Computed values

Task: estimate the RPBE at r2SCAN's lattice result for an interstitial H atom paired with a missing O atom (H_i–v_O) in theta-Al2O3 (space group No. 12) (charge -1, at a 3-fold site of O, Cs symmetry).
Answer: mean distance from H to 2 Al neighbours (for the defect's H) 1.598 Å